Simulation summary

crystal; case; functional; remark; activation barrier from the separately adsorbed reactants [eV]
reaction Rh(hfac)* + H* → Rh* + Hhfac* on Rh(211); Hhfac: hexafluoroacetylacetone (enol), hfac: hexafluoroacetylacetonate; rev-vdW-DF2; "this method missed its lab check; the saddle is only one stage's, and another may be higher; DFT didn't follow the whole path"; 1.03
reaction Ru(MeCp)* + O* → Ru* + cyclo[C(CH3)(O)CHCHCHCH]* on Ru(0001); -; rev-vdW-DF2; "this method missed its lab check; only an estimate, as no saddle converged"; 1.64
reaction TiCp2* + H* → Ti(Cp)* + CpH* on Si-terminated C54-TiSi2(111); -; r2SCAN+rVV10//rev-vdW-DF2; "the same calculation in rev-vdW-DF2 missed its lab check; the saddle is only one stage's, and another may be higher; DFT didn't follow the whole path"; 1.76
reaction Ru(EtCp)2* + H* → Ru(EtCp)* + EtCpH* on Al-terminated RuAl(100); EtCpH: 1-ethylcyclopentadiene; RPBE//rev-vdW-DF2; only an estimate, as no saddle converged; 2.72
reaction Ir(EtCp)(cod)* + H* → Ir(cod)* + EtCpH* on Al/Ir-terminated IrAl(110); EtCpH: 1-ethylcyclopentadiene, cod: 1,5-cyclooctadiene; RPBE//rev-vdW-DF2; "the path may rise further; a lower path, on which other bonds change too, may exist; only an estimate, as no saddle converged"; 2.10
reaction of Al(N(CH3)2)2* with CuI* to form Al(N(CH3)2)2I* and Cu* on aluminum-terminated θ-CuAl2(001); -; optB88-vdW//rev-vdW-DF2; the same calculation in rev-vdW-DF2 missed its lab check; 0.52
step in which adsorbed CH3CH(CH2)NC and adsorbed O react to give adsorbed CH3C(CH2)NC and adsorbed OH on Ni(111); -; RPBE//rev-vdW-DF2; -; 0.97
step in which adsorbed CCHCHC and adsorbed O react to give adsorbed CCHCC and adsorbed OH on Mo(110); -; RPBE//rev-vdW-DF2; -; 2.34